Rh2O3(II)-type Fe2O3 [Pbcn] was studied in r²SCAN, where its a-axis length equals 7.460 Å, its unit-cell edge length b equals 5.101 Å, its cell length c equals 5.254 Å, its mass per unit volume equals 5.304 g/cm³, its average nearest-neighbor distance equals 1.978 Å and its shortest Fe–neighbor distance in the first coordination shell equals 1.977 Å. As measured, Fe2O3 (hematite, R-3c) has a density of 5.26 g/cm³ (specific gravity).

MnFe2MgN [P4/mmm] (+2% biaxial strain in the (001) plane) was studied in GGA-PBEsol, where its E_strain equals 9.661 meV atom⁻¹ and its direction-averaged in-plane stress σip (positive for tension) equals 6.723 GPa.

ZrP2O6H2 [P-3m1] (+1.6% biaxial strain in the (0001) plane, other dimensions held) was studied in rev-vdW-DF2, where its electron effective mass equals 0.94 m₀.

Within HSE, Ba2CuAsBi [Cmc21] is found to have a computed band gap of 0.00 eV.

Within HISS, CoCuIn [I4mm] (at 4 GPa) is found to have a computed band gap of 0.00 eV.

Within GGA-PBEsol, Ag5Se2Cl [C2/m] (remark: doubtful: it relaxed to a cell whose proportions differ from the given one's by over 8%) is found to have an electron effective mass of 0.22 m₀.

ordered AlAs0.4Sb0.6 [R-3m] (+2% uniaxial strain along [0001]) was studied in TM, where its density of states within about 0.2 eV of the Fermi energy equals 0.385 states/eV per atom.

Within SevenNet-0 (machine-learned potential), AgZn2GaO4 [I-42m] is found to have a c44 of 38.89 GPa, a Poisson's ratio (Hill) of 0.389, a longitudinal wave velocity of the polycrystalline aggregate of 5.155 km s⁻¹, a transverse sound velocity vt of the polycrystalline aggregate of 2.198 km s⁻¹ and a θD from the mean sound velocity of 312.9 K.

Be2Zn2STe3 [Pmm2] (at 0.5 GPa) was studied in GGA-PBEsol, where its electron effective mass equals 0.33 m₀.

Within optB88-vdW, CsLuCdTe3 [Cmcm] is found to have a computed lowest direct band-gap energy E_dir of 1.540 eV.

In2Ge [Fm-3m] was studied in vdW-DF-cx, where its V/N equals 26.9 A^3/atom.

BeAg2SiTe4 [I-42m] was studied in MACE-MPA-0 (machine-learned potential), where its Voigt–Reuss–Hill shear modulus equals 14.05 GPa, its E_Hill equals 37.97 GPa, its c11 equals 52.56 GPa, its c12 equals 36.47 GPa, its c13 equals 35.49 GPa and its c33 equals 62.96 GPa.

CoIrAl [F-43m] was studied in PET-OMat-S (machine-learned potential), where its formation energy from the elements equals -0.10 eV per atom.

C5OsSe5 [C2/c] was studied in SCAN+rVV10 (remark: doubtful: it includes the strain energy of another functional's geometry), where its formation energy from the elements equals 1.04 eV per atom.

Within N12, potassium acid fluoride [C2/m] (on the lattice of TlHF2) is found to have a θD from the mean sound velocity of 245.9 K.

Within r²SCAN+rVV10, ordered HfTa0.5Nb0.5S4 [P3m1] is found to have a mass per unit volume of 5.877 g/cm³, an average nearest-neighbor distance of 2.506 Å, an a-axis length of 3.505 Å, a cell length c of 23.57 Å and an average of the 6 shortest interatomic distances from the Nb site of 2.502 Å.